DFT results

K2OsCl4F2 (space group I4/mmm)
functional: r2SCAN+rVV10
cohesive energy with spin-orbit coupling: 3.72 eV/atom